DFT results

* Mn3Fe2Co2 (#166): DFT-HSE06 calculated band gap 0.0 eV
* ZrFeNi2Pd2 (#44): EAM (force field) (remark: doubtful: the cell and its end members may not have kept one structure) energy of mixing from ZrFeNi4 and ZrFePd4 in the F-43m structure 54.34 meV/atom
* KFeSSe (P2): vdW-DF2 largest spin moment on one atom 2.761 μB
* MgCd3STe3(11-20) slab (#156), 4.5 Å film: DFT (LDA) (remark: doubtful: it includes the strain energy of another functional's geometry) surface energy 0.4 J/m2
* Zr2PbC (#194), neutral V_Pb defect, 32-atom cell, from the pure elements: MACE-MPA-0 (machine-learned potential) formation energy 1.6 eV
* TiMnSe4 (#12), ultrathin sheet, 2 layers: vdW-DF calculated band gap 0.0 eV
* Cd7ZnSe5Te3 (#156), neutral O_i defect, 48-atom cell: DFT-HSE06 calculated widest gap near the Fermi level 1.016 eV, calculated gap between filled and empty levels 1.016 eV
* VZnCd2Ga3 (#12): HSEsol density of states within about 0.4 eV of the Fermi level 0.270 states/eV per atom, shear modulus (Hill average) 52.72 GPa, Young's modulus (Hill average) 134.2 GPa, Poisson's ratio (Hill average) 0.273, longitudinal speed of sound in a polycrystal 4.722 km/s, transverse speed of sound in a polycrystal 2.639 km/s
* Sc3In2Se6, thin (010)-oriented layer, about 12 Å thick (on the ordered crystal's own axes), with Ga for the outermost In: DFT-HSE06 density of states within about 0.2 eV of the Fermi level 0.185 states/eV per atom
* Ge3Si2 (I-4m2), Sn substituting for Si (site 1 of 2), 1 in 20: DFT-HSE06 (remark: doubtful: it includes the strain energy of another functional's geometry) substitution energy 0.3 eV
* In2AlGaS4 (#5): PET-OMat-S (machine-learned potential) transverse speed of sound in a polycrystal 1.406 km/s, elastic Debye temperature 157.0 K
* Ti2Al3Pt3 (Pmmn): r2SCAN+D3(BJ) density of states within about 0.4 eV of the Fermi level 0.609 states/eV per atom
* Na2LaSbTe3S (#6): DFT-r2SCAN bulk modulus 28 GPa
* perovskite RbCaH3: HSE06+BSE binding energy of the lowest direct exciton 0.746 eV, refractive index at 589 nm with excitons 2.022
* Mg2Rh3In (P4/mmm), (110) surface, 4.4 Å film: DFT-PBEsol calculated band gap 0.0 eV
* Ca2Ir4ZnGa3 (#115), neutral H_i defect, 40-atom cell: vdW-DF-cx density of states within about 0.4 eV of the Fermi level 0.383 states/eV per atom
* RbKMnF6 (F-43m), neutral K vacancy, 36-atom cell: DFT-r2SCAN calculated widest gap near the Fermi level 3.368 eV, calculated gap between filled and empty levels 0.000 eV
* W5Mo7 (#10), neutral V_W defect (site 4 of 4), 24-atom cell: DFT-HSE06 density of states within about 0.4 eV of the Fermi level 0.437 states/eV per atom
* MgRhCuSn(110) slab (#216), 8.9 Å film: vdW-DF-cx work function 3.8 eV
* Al2B2P3As (P3m1): DFT-r2SCAN volume 16 Å³/atom
* Ga4NP2Sb (P3m1): DFT-r2SCAN volume 20 Å³/atom
* Ga2Te5 (I4/m), Sc substituting for Ga, 1 in 8: DFT-HSE06 (remark: doubtful: it includes the strain energy of another functional's geometry) substitution energy -1.7 eV
* Mn2Co4Ga2C, thin (101)-oriented layer, about 8 Å thick (on the ordered crystal's own axes): DFT-PBEsol calculated band gap 0.0 eV
* In4GaN5(100) slab (#44), 6.9 Å film: rev-vdW-DF2 ionization energy 5.5 eV
* AuAg4Sn (#2): BLYP density of states within about 0.4 eV of the Fermi level 0.282 states/eV per atom
* SrTe2(100) slab (#140), 13.8 Å film: DFT-HSE06 surface energy 0.4 J/m2
* Hf5Si3 (#193): SOGGA density of states within about 0.4 eV of the Fermi level 0.481 states/eV per atom
* Ru5PtAg4Cu4 (P-1): DFT-r2SCAN longitudinal speed of sound in a polycrystal 4.793 km/s, transverse speed of sound in a polycrystal 2.447 km/s, elastic Debye temperature 336.3 K
* YZn3, thin (001)-oriented layer, about 10 Å thick, with Hg for the outermost Zn: DFT-PBEsol density of states within about 0.2 eV of the Fermi level 0.561 states/eV per atom
* CoPt2Pd(11-20) slab (#166), 6.8 Å film: DFT-PBEsol net magnetic moment 0.8 μB/atom
* Pd3AgTe (P21/m), (010) surface, 7.1 Å film: DFT-PBEsol density of states within about 0.2 eV of the Fermi level 0.561 states/eV per atom
* HfSn2GeO8 (#8), neutral V_O defect (site 7 of 8), 36-atom cell, from the pure elements: DFT-HSE06 formation energy 4.2 eV